FePt2Au (P4/mmm) | EAM (force field) (remark: doubtful: it relaxed to a cell whose proportions differ from the given one's by over 8%) | C44: 68.29 GPa | Poisson's ratio (Voigt–Reuss–Hill average): 0.399 | longitudinal wave speed cL in a polycrystal: 3.875 km s⁻¹ | transverse wave speed cT in a polycrystalline solid: 1.587 km s⁻¹ | ΘD (elastic): 220.8 K